Computed values

At the r²SCAN level, orthorhombic strontium silver silicide SrAg4Si2 (010) in Cmmm, orthorhombic shows a vacuum work function of 3.63 eV.
According to r²SCAN, B2 LuMg (110) has a vacuum work function of 3.78 eV.
At the r2SCAN+rVV10 level, monoclinic Y-Ir compound Y6Ir5 (20-3) in C2/m, monoclinic shows a vacuum work function of 3.13 eV.
According to r²SCAN, the (10-11) surface of Sr2Rh3Zn in R-3m has a vacuum work function of 2.38 eV.
At the r²SCAN level, antiperovskite Sc3SnC (110) shows a vacuum work function of 2.64 eV.
At the r²SCAN level, the (11-20) surface of TiIr3Al2 in P-3m1 shows a vacuum work function of 4.92 eV.
At the r²SCAN level, tetragonal yttrium copper silicide YCu2Si2 (103) in I4/mmm, tetragonal shows a vacuum work function of 4.18 eV.
According to r²SCAN, the (111) surface of TiCr2 in Fd-3m (no spin) has a vacuum work function of 3.05 eV.
At the r²SCAN level, hexagonal Lu-In compound Lu2In (11-20) in P63/mmc, hexagonal shows a vacuum work function of 3.49 eV.
According to r²SCAN, tetragonal Nb5GeB2 (001) in I4/mcm, tetragonal has a vacuum work function of 4.51 eV.
At the r²SCAN level, monoclinic titanium carbide Ti6C5 (131) in C2/m, monoclinic shows a vacuum work function of 3.95 eV.
At the r²SCAN level, orthorhombic La3As2Se (105) in Immm, orthorhombic shows a vacuum work function of 2.74 eV.